With DFT (PBEsol), we obtain for PdPt3Si4 in Amm2 (-1% uniaxial strain along [010]) a distance from palladium to the furthest atom in its first coordination sphere of 2.539 angstrom and an average Poisson strain of 0.423 %.

Calculations on Ni2PdIn3 in Cmmm (at 3 GPa) with r2SCAN meta-GGA yield a distance from palladium to the furthest atom in its first coordination sphere of 2.729 angstrom and a volume change of -2.422 %.

Calculations on HfZrPdPtSi2 in Pmc21 (+1.6% biaxial strain in the (010) plane) with DFT (PBEsol) yield a distance from palladium to the furthest atom in its first coordination sphere of 3.095 angstrom and an out-of-plane strain ε⊥ for the (010) orientation of -1.089 %.

With DFT (PBEsol), we obtain for VPd3Ni2SiGe2 in Pm (-1.2% biaxial strain in the (001) plane) a distance from palladium to the furthest atom in its first coordination sphere of 3.212 angstrom and an out-of-plane strain ε⊥ for the (001) orientation of 1.748 %.

Calculations on Pd2GeSi in P21 (-2.4% biaxial strain in the (001) plane) with DFT (PBEsol) yield a distance from palladium to the furthest atom in its first coordination sphere of 3.406 angstrom and an out-of-plane strain ε⊥ for the (001) orientation of 5.672 %.

With DFT (PBE), we obtain for FePtPdNi in Pmmm (-2.4% biaxial strain in the (010) plane) a distance from palladium to the furthest atom in its first coordination sphere of 2.732 angstrom and an out-of-plane strain ε⊥ for the (010) orientation of 2.660 %.

With DFT (PBE), we obtain for Fe4Pt3Pd in Cmmm a distance from palladium to the furthest atom in its first coordination sphere of 2.723 angstrom.

With DFT (PBEsol), we obtain for Pd5Al3 in Pbam a distance from palladium to the furthest atom in its first coordination sphere of 3.013 angstrom.